Calculated properties

hydroxylated α-Al2O3(0001), with 15.3 bridging OH per nm², surface O atom (bonded to H and 2 Al, and to Ga of the adsorbate; donating 2 H bonds to O; level with the adsorbate-free surface's top heavy atom) beside intact adsorbed GaCl, coverage 0.73 per nm² | HSE06 ΔSCF on r²SCAN+rVV10 geometries (remark: its lab check passed, but had no case like this; partly dissociated, with a bond stretched by over 18%) | O 1s binding energy (referenced to the vacuum level of the adsorbate-free surface, calibrated to one measured line) 535.63 eV | XPS chemical shift of O 1s from the substrate component 1.47 eV
hydroxylated (-111) face of monoclinic-phase HfO2 bearing 2.3 terminal and 2.3 bridging OH groups per square nanometer, surface O atom (bonded to 2 Hf, and to Hf of the adsorbate; 0.7 Å below the adsorbate-free surface's top heavy atom) beside the adsorbed product of the step O-H* + O-Hf(NMe2)3* → (O)2Hf(NMe2)2* + HNMe2 (earlier: Hf(NMe2)4 binds at O-H and loses NMe2 as HNMe2), surface coverage 0.76 nm⁻² | HSE06 ΔSCF on r²SCAN+rVV10 geometries (remark: its lab check passed, but had no case like this; the product may have lower forms) | O 1s binding energy (referenced to the vacuum level of the adsorbate-free surface, calibrated to one measured line) 534.79 eV | XPS chemical shift of O 1s from the substrate component -0.40 eV